compound, symmetry, system, method, remark, result
amorphous In-Ga-Zn oxide (In:Ga:Zn = 3:1:1), -, "O atom (bonded to 2 In, 1 Ga and 1 Zn; 3.08 Å from the defect) at interstitial H (charge -1; as a hydroxyl; nearest metals In at 2.3 Å, Zn at 2.3 Å, Zn at 2.6 Å, In at 2.7 Å and In at 2.8 Å)", r2SCAN, "not checked against measurements; a learned potential made the glass; it may ionize in a larger cell; metals trap two of the electrons, and in HSE06 such forms are almost never as stable as charge +1; without the cell's charged background, about 0.2 eV higher per unit of positive charge; with the core hole its sign may differ", initial-state O 1s core-level binding energy shift relative to the O average in the defect-free film 0.19 eV; initial-state ΔBE(O 1s) vs. the same atom without the defect -0.21 eV
amorphous phase of In-Ga-Zn-O with 5:1:6 cation stoichiometry, -, "O atom (bonded to 3 In and 1 Zn; 3.90 Å from the defect) at an O vacancy (charge 0; the missing O was bonded to 4 Zn; nearest metals Zn at 1.6 Å, Zn at 1.6 Å, Zn at 1.7 Å, Zn at 2.1 Å and Ga at 3.5 Å)", LAK on r2SCAN geometries, "such values missed their lab check; a learned potential made the glass; the sign means little, as η is near 1", nuclear quadrupole coupling constant C_Q of ¹⁷O 1.60 MHz
SiH₂I₂ on Si(111) whose top Si atoms each carry one Cl, -, "non-dissociative adsorption, θ = 0.87 nm⁻²", HSE06-D3//r2SCAN+rVV10, not checked against measurements, ΔE_ads (negative means binding) -0.46 eV
Ar at the Σ5 (001) twist grain boundary in bcc Mo, -, "substituting on the most open Mo site, one solute atom per 0.99 nm²", r2SCAN, this method missed its lab check, "dopant or impurity segregation energy, bulk Mo substitutional site as zero (negative if trapped) -1.66 eV"
Ru self-diffusion along the coincidence interface of Ru(0001) with Ti-terminated TiN(111), -, "16:13 lattice match, 13.9° rotation, strains of 0.3% and 0.3% in TiN", PBEsol, the same calculation in r2SCAN missed its lab check; an idealized interface, activation energy for diffusion along [21̄1̄0] (including any defect formation energy) 4.21 eV; activation energy for diffusion along [011̄0] (including any defect formation energy) 4.21 eV; change in diffusion activation energy from bulk to boundary (direction of lowest activation energy) -1.36 eV
Nb adatom on free-standing O-doped 1H-MoTe₂ monolayer (one upper-face Te replaced by O), -, at its adsorption site for approach from above, r2SCAN+rVV10, -, atoms-in-molecules (AIM) charge on Nb 1.07 e; Hirshfeld magnetic moment of Nb 1.70 μ_B; total magnetic moment 3 μ_B; nearest-neighbour Nb–O distance 2.00 angstrom; nearest-neighbour Nb–Mo distance 2.64 angstrom; nearest-neighbour Nb–Te distance 2.69 angstrom
Si⁻ formation from gaseous Si(NiPr₂) by electron attachment with loss of neutral NiPr₂, -, -, CCSD(T)//ωB97X-D3(BJ), not checked against measurements, "E_th (thermochemical, 0 K) 2.48 eV"
atomic Cl on Si-terminated tetragonal WSi₂(112) with 8.0 Cl per nm² preadsorbed, -, supercell area of 1.24 nm², RPBE//rev-vdW-DF2, the same calculation in rev-vdW-DF2 missed its lab check on clean surfaces; the surface itself rearranges; the layer rearranges into a lower form than its reference; the layer has a lower arrangement that the search missed; may include a further rebuilding of the surface, binding energy to the surface (negative if bound) -2.26 eV
reaction Ir(EtCp)(chd)* → Ir(EtCp)* + chd* on Ir(111) precovered with 5.6 NH per nm², -, "1.61 nm² cell, chd: 1,3-cyclohexadiene", harmonic transition-state theory on r2SCAN+rVV10//rev-vdW-DF2, "the same calculation in rev-vdW-DF2 missed its lab check on clean surfaces' barriers; the layer rearranges into a lower form than its reference; the surface itself rearranges; counts from the reactant's rearranged layer; the top may be too high, as its layer is in a higher form than the reactant's; the search may have missed a lower arrangement of the layer; DFT didn't follow the whole path; may be too fast, as any rise to the separated fragments isn't counted", log10 of the forward rate constant in s⁻¹ at 200 °C -12.1; log10 of the forward rate constant in s⁻¹ at 300 °C -7.6; log10 of the forward rate constant in s⁻¹ at 400 °C -4.4
the reaction Ni(CH2CHCH2)(Cp)* → Ni(CH2CHCH2)* + (Cp)* on Ni-terminated δ-Ni2Si(100) (axes b < a < c) precovered with 3.8 Cl per nm², -, 1.05 nm² cell, rev-vdW-DF2, "this method missed its lab check on clean surfaces' barriers; the layer rearranges into a higher form than its reference, and a lower one may exist; close to its periodic image, so may depend on the cell's size; DFT didn't follow the whole path", "activation barrier relative to the adsorbed reactant 0.49 eV; transition-state energy referenced to the vapor-phase reactant -1.84 eV; transition-state energy relative to that on the clean surface, both referenced to the gas phase 1.14 eV"
reaction Ru(acac)2(CO)2* → Ru(acac)2(CO)* + CO* on Ru(0001) precovered with 4.4 C2H5 per nm², -, "1.59 nm² cell, acac: acetylacetonate", rev-vdW-DF2, "this method missed its lab check on clean surfaces' barriers; the layer rearranges into a higher form than its reference, and a lower one may exist; the search may have missed a lower arrangement of the layer", "activation barrier relative to the adsorbed reactant 0.39 eV; transition-state energy relative to that on the clean surface, both referenced to the gas phase 1.75 eV"
"wz-AlN:In,La with 8.33% In and 8.33% La as percentages of all cation sites", -, "fully relaxed, single Al₄₀In₄La₄N₄₈ SQS", HSE06 on r2SCAN+rVV10 geometries, this method missed its lab check, calculated band gap (counting any defect levels) 3.52 eV
reaction Ti(N(CH3)2)2Cl2* + H* → Ti(N(CH3)2)2Cl* + HCl* on Si/Ti-terminated C54-TiSi2(131) (axes a < b < c), -, -, rev-vdW-DF2, a reactant or product has no intact minimum, "stretched Ti-Cl bond length in the TS geometry (bond breaking) 3.61 angstrom; r(Cl···H) of the newly forming bond in the transition structure 1.47 angstrom; magnitude of the imaginary vibrational wavenumber at the saddle point, slab kept rigid 187 1/cm; q_ads(TS), net Bader charge -0.36 e; zero-point energy correction to the forward activation energy -0.11 eV"
"dissociation of adsorbed SiH₂Cl₂ into adsorbed SiHCl₂ and H on the Cl-covered, Si-terminated NbSi₂(101̄2) surface (9.1 Cl nm⁻²)", -, supercell area of 1.53 nm², r2SCAN+rVV10//rev-vdW-DF2, "the same calculation in rev-vdW-DF2 missed its lab check on clean surfaces' barriers; the surface itself rearranges; the layer rearranges into a lower form than its reference; an adsorbed state may be short-lived; it may split as it lands; the layer has a lower arrangement that the search missed; counts from the reactant's rearranged layer; the top may be too high, as its layer is in a higher form than the reactant's; the search may have missed a lower arrangement of the layer; may include a further rebuilding of the surface; the barrier may be far too high, as the top wasn't joined to the reactant; no saddle, as the path falls straight to the products", "barrier along the proposed path, relative to the adsorbed reactant 1.58 eV"
bilayer of BiTeI (Te-Bi-I from the bottom) on BiTeI (I-Bi-Te from the bottom) sliding from AcB CaB to AcB AbC stacking, -, "stacking written from the bottom layer up, anion sites capitalized", LDA, not checked against measurements, monolayer 2D elastic constant C11 29.6 N/m; monolayer 2D elastic constant C12 8.6 N/m
a free-standing (100) film of 8 cation layers cut from tetragonal (P42/nmc) Hf0.5Zr0.5O2, -, "indexed on a 3.6 × 3.6 × 5.2 Å cell, Hf and Zr in alternate planes, with 1 HCl taken up on each face per 37 Å² cell", one-shot HSE06 on r2SCAN+rVV10 orbitals and geometries, not checked against measurements; the bare film is only metastable; sensitive to the arrangement of H, "ionisation energy change ΔIE from the bare film (bulk band-edge reference, two-face average) 0.93 eV"
amorphous In-Zn-O with In:Zn = 1:5, -, "O atom (neighbours Zn at 1.98 Å (which has 4 O), Zn at 2.05 Å (4 O), Zn at 2.05 Å (4 O), In at 2.22 Å (5 O); 2.46 Å from the defect) at an O vacancy (charge +2; the missing O was bonded to 1 In and 3 Zn; nearest metals Zn at 2.2 Å, In at 2.3 Å, Zn at 2.3 Å, Zn at 2.5 Å and Zn at 3.3 Å), spectrum broadened by 1 eV, photon energies calibrated using the experimental ZnO peak", r2SCAN with a full core hole, such values missed their lab check; a learned potential made the glass, O K-edge onset energy (σ = 0.25 Mb) 531.84 eV; center of gravity of the O K-edge absorption from 528 to 548 eV 538.19 eV; photon energy at the only peak of the oxygen K-edge X-ray absorption spectrum 535.3 eV
α-quartz silicon dioxide, "P3₂21, no. 154", "S-Al pair (S_O–Al_Si), charge +2, spin 1/2, about C1 symmetry, nucleus: S with 1 O at 1.58 Å and 1 Si at 2.35 Å, part of the defect and with the most spin", r2SCAN on HSE06 geometries, "the sign means little, as η is near 1", ³³S NQCC -36.7 MHz
"thermal ALD, film: Mo₅Si₃, starting surface: Mo₅Si₃(110), Si-terminated, pulse sequence: MoO₂Cl₂, SiH₃Cl", -, "doses: 10 Pa for 2 s then 100 Pa for 10 s, with 5 s purges", a mean-field microkinetic model on RPBE//rev-vdW-DF2 (worse than guessing on published processes), "this model missed its lab check; some by-products' volatility is assumed; saturation is unsure, as dense layers rebuild the surface; no growth of Mo5Si3, with solid SiO2 favoured; that may be false, as this functional puts deposition too far uphill", net areal density of Mo atoms added per cycle at 100 °C 0.00 atoms/nm²; net areal density of Si atoms added per cycle at 100 °C 0.00 atoms/nm²; net areal density of Mo atoms added per cycle at 200 °C 0.00 atoms/nm²; net areal density of Si atoms added per cycle at 200 °C 0.00 atoms/nm²; net areal density of Mo atoms added per cycle at 300 °C 0.00 atoms/nm²; net areal density of Si atoms added per cycle at 300 °C 0.00 atoms/nm²
a free-standing (0001) film of 7 cation layers cut from wurtzite (P63mc) GaN, -, "2×2 cell, with 3 × (OH⁻ added on the positive face and H⁺ added on the negative face), doped with 1 In for Ga per 35 Å² cell, dopants in the middle layers", one-shot HSE06 on r2SCAN+rVV10 orbitals and geometries, not checked against measurements; sensitive to the arrangement of H; the k-mesh can miss a band edge, ionization energy (IE) of the surface toward which the polarization points 5.63 eV; ionisation energy I of the surface with negative bound charge 4.78 eV; electron affinity of the positive polar surface 2.65 eV; E_ea (negatively polarised face) 1.81 eV; calculated band gap (counting any surface states) 2.97 eV
divanadium nitride, "P3̄1m, no. 162", "vacancy-mediated Fe diffusion, occupying the V lattice site, associated with a missing V atom", PBEsol on r2SCAN geometries, -, magnetic moment of Fe in the lowest-energy state 0.7 μ_B
GaAlSb2, P-4m2, "C on Al's site, an ordered alloy", HSE06, this method missed its lab check, highest stable charge state 1 e
Ru(0001)/w-AlN(0001)/Ru(0001) junction in short circuit, -, "8 cation planes thick, hcp Ru strained to fit the film, abrupt single-domain model, with 1 N added for each outermost cation at its top interface, polarized toward the top interface, planes counted from the interface that the polarization points away from", r2SCAN+rVV10, not checked against measurements, layer-averaged cation Bader charge (cation layer 1) 2.39 e; layer-averaged cation Bader charge (cation layer 2) 2.40 e; layer-averaged cation Bader charge (cation layer 3) 2.40 e; layer-averaged cation Bader charge (cation layer 4) 2.40 e; layer-averaged cation Bader charge (cation layer 5) 2.40 e; layer-averaged cation Bader charge (cation layer 6) 2.40 e
CH3 adsorbed on Al-terminated RuAl(100) precovered with 2.5 Me-amd per nm², -, "1.61 nm² cell, Me-amd: N,N'-dimethylacetamidinate", rev-vdW-DF2, -, q_Bader(ads) -0.79 e; adsorption-induced work function change 0.18 eV; maximum harmonic vibrational wavenumber of the adsorbate 3008 1/cm